First-principles data

According to DFT (r2SCAN), SrCa2S3 (space group Immm, No. 71) has a mean Bader charge (Sr) of 1.51 e, a mean Bader charge (Ca) of 1.53 e and a mean Bader charge (S) of -1.52 e. At the r²SCAN+rVV10 level, C2H8AsNO6 (space group P21/c, No. 14) shows a mean Bader charge (C) of 1.00 e, a mean Bader charge (H) of 0.47 e, a mean Bader charge (As) of 2.83 e, a mean Bader charge (O) of -1.24 e and a mean Bader charge (N) of -1.16 e. At the DFT (r2SCAN) level, Sc3As2Te (space group P63/mmc) shows a mean Bader charge (Sc) of 1.63 e, a mean Bader charge (As) of -1.80 e and a mean Bader charge (Te) of -1.30 e. At the DFT (r2SCAN) level, Zr3C (space group R-3m, No. 166) shows a mean Bader charge (Zr) of 0.71 e and a mean Bader charge (C) of -2.14 e. According to r²SCAN+rVV10, C13H13N3O5 (space group P-1, No. 2) has a mean Bader charge (C) of 0.20 e, a mean Bader charge (H) of 0.22 e, a mean Bader charge (O) of -0.93 e and a mean Bader charge (N) of -0.27 e. At the DFT (r2SCAN) level, AgMoO2(AsO4) (space group P212121, No. 19) shows a mean Bader charge (Ag) of 0.82 e, a mean Bader charge (Mo) of 2.83 e, a mean Bader charge (As) of 2.86 e and a mean Bader charge (O) of -1.09 e. According to r²SCAN+U, Ni3Mn(PO4)4 (space group Pm) has a mean Bader charge (Ni) of 1.52 e, a mean Bader charge (Mn) of 2.07 e, a mean Bader charge (P) of 3.86 e and a mean Bader charge (O) of -1.38 e. According to r²SCAN+rVV10, Na2InSnCl5 (space group Cmc21, No. 36) has a mean Bader charge (Na) of 0.89 e, a mean Bader charge (In) of 0.78 e, a mean Bader charge (Sn) of 1.32 e and a mean Bader charge (Cl) of -0.77 e. According to DFT (r2SCAN), Mg6InGa6 (space group Immm) has a mean Bader charge (Mg) of 1.39 e, a mean Bader charge (In) of -0.42 e and a mean Bader charge (Ga) of -1.28 e. At the DFT (r2SCAN) level, VFeNi6 (space group P4/mmm, No. 123) shows a mean Bader charge (V) of 1.16 e, a mean Bader charge (Fe) of 0.55 e and a mean Bader charge (Ni) of -0.29 e. At the DFT (r2SCAN) level, Ba3Pd4Al4 (space group Cmcm) shows a mean Bader charge (Ba) of 1.21 e, a mean Bader charge (Pd) of -2.20 e and a mean Bader charge (Al) of 1.29 e. According to DFT (r2SCAN), CsCd13 (space group Fm-3c, No. 226) has a mean Bader charge (Cs) of 0.67 e and a mean Bader charge (Cd) of -0.05 e.